Calculated properties

* reaction Ir(EtCp)(cod)* → Ir(cyclo[C(CHCH3)CHCHCHCH])(cod)* + H* on Ir(211) precovered with 7.7 CO per nm², 1.82 nm² cell, cod: 1,5-cyclooctadiene: RPBE//rev-vdW-DF2 (remark: the clean surface was searched harder than the layer; it binds differently on the clean surface) difference in gas-referenced transition-state energy between the covered and clean surfaces (covered − clean) 1.74 eV
* the reaction NH3* → NH2* + H* on Mo(321) precovered with 3.0 (CH3)3CN per nm², 1.67 nm² cell: RPBE//rev-vdW-DF2 (remark: the layer has a lower arrangement that the search missed; counts from the reactant's rearranged layer; the top may be too high, as its layer is in a higher form than the reactant's; the search may have missed a lower arrangement of the layer; the clean surface's cell may differ in width) difference in gas-referenced transition-state energy between the covered and clean surfaces (covered − clean) 0.92 eV
* reaction Si3H8* + F* → SiH3SiH2SiH2* + HF* on Si-terminated PtSi(011) (axes b < a < c) precovered with 5.1 F per nm², 1.58 nm² cell: r²SCAN+rVV10//rev-vdW-DF2 (remark: the same calculation in rev-vdW-DF2 missed its lab check on clean surfaces' barriers; the clean surface's value is doubtful) difference in gas-referenced transition-state energy between the covered and clean surfaces (covered − clean) 1.33 eV
* elementary step HCOOH* → HCO* + OH* on the Rh(111) surface precovered by acetylacetonate (1.3 per nm²), 1.57 nm² cell, acac: acetylacetonate: RPBE//rev-vdW-DF2 (remark: the barrier may be too high, as the path starts above the reactants' lowest state; the clean surface's value is doubtful; the clean surface's cell may differ in width) difference in gas-referenced transition-state energy between the covered and clean surfaces (covered − clean) 0.05 eV
* reaction Ru(chd)(CO)3* → Ru(CO)3* + chd* on Ru(10-15) precovered with 11.8 H per nm², 1.69 nm² cell, chd: 1,3-cyclohexadiene: rev-vdW-DF2 (remark: this method missed its lab check on clean surfaces' barriers; the clean surface was searched harder than the layer; DFT didn't follow the whole path; it binds differently on the clean surface; the clean surface's value is doubtful) difference in gas-referenced transition-state energy between the covered and clean surfaces (covered − clean) 2.14 eV
* reaction ScCp2Cl* → Sc(cyclo[CCHCHCHCH])CpCl* + H* on Al/Sc-terminated Al3Sc(111) precovered with 6.9 Cl per nm², 2.03 nm² cell: r²SCAN+rVV10//rev-vdW-DF2 (remark: the same calculation in rev-vdW-DF2 missed its lab check on clean surfaces' barriers) difference in gas-referenced transition-state energy between the covered and clean surfaces (covered − clean) 0.71 eV
* reaction Co(cyclo[C(CHCH3)CHCHCHCH])(EtCp)* → Co(EtCp)* + cyclo[C(CHCH3)CHCHCHCH]* on Si-terminated CoSi2(111) precovered with 16.1 Si per nm², 1.49 nm² cell: r²SCAN+rVV10//rev-vdW-DF2 (remark: the same calculation in rev-vdW-DF2 missed its lab check on clean surfaces' barriers; DFT didn't follow the whole path; the clean surface's cell may differ in width; the clean surface's value is doubtful) difference in gas-referenced transition-state energy between the covered and clean surfaces (covered − clean) -0.35 eV